PBEsol gives a monoclinic PtCs4O4(010) slab in C2/m (d_slab = 13.2 Å) a WF of 3.4 eV. MACE-MPA-0+D3(BJ) (machine-learned potential) gives orthorhombic MgCs2Br3Cl in Immm a speed of sound (shear waves, polycrystal) of 1.485 km s⁻¹ and a θ_D from the mean sound velocity of 151.2 K. PBEsol+DMFT gives triclinic Nb3Fe3SO11 in P1 (short dopant–dopant distance) (remark: not the ground state) a maximum long-time d-shell magnetic moment in the paramagnetic phase of 4.758 μ_B and a largest equal-time local magnetic moment of any d shell of 4.781 μ_B. HSE06 gives a Co dopant on a Cu site in tetragonal CuO in P42/mmc (1-in-16 replacement) a DOS near E_F (about ±0.4 eV) of 0.005 states/eV per atom, a total spin moment per cell of 2 μ_B and a largest local spin magnetic moment μ_spin of 2.505 μ_B. PET-OMat-S (machine-learned potential) gives orthorhombic FeReP in Pnma a Voigt–Reuss–Hill shear modulus of 152.0 GPa, a Hill Young's modulus E_H of 385.5 GPa, a Poisson's ratio (Voigt–Reuss–Hill average) of 0.268, a longitudinal wave speed c_L in a polycrystal of 6.141 km s⁻¹, a speed of sound (shear waves, polycrystal) of 3.458 km s⁻¹ and a θ_D from the mean sound velocity of 501.9 K. r²SCAN+SOC gives monoclinic SnBa5S6 in C2/m (remark: doubtful: it includes the strain energy of another functional's geometry) a formation energy of -2.1 eV/atom. PET-OMat-S (machine-learned potential) predicts that a Ge dopant on a P site in monoclinic TiSrP2O8 in C2/c (1-in-8 replacement) has a substitution energy E_sub of 4.2 eV. BEEF-vdW predicts that a tetragonal Al4Y5La(110) slab in P4/mmm (d_slab = 10.0 Å) has a computed band gap of 0.0 eV.